DFT results

[HSE06 on r²SCAN geometries] InGaZnO4 (amorphous), Zn atom (neighbours O at 1.91, 2.01 and 2.03 Å; H at 1.67 Å; nearest metal Zn at 2.98 Å; 1.67 Å from the defect) at interstitial H (charge -1; as H on metal; nearest metals Zn at 1.7 Å, Zn at 1.7 Å, Zn at 2.6 Å, Zn at 2.8 Å and Zn at 3.3 Å) (remark: such values missed their lab check; a learned potential made the glass; usually not the lowest form at this charge; includes a lasting rearrangement of the glass; the sign means little, as η is near 1): ⁶⁷Zn quadrupole coupling constant (C_Q) = 19.8 MHz, η (EFG) = 0.94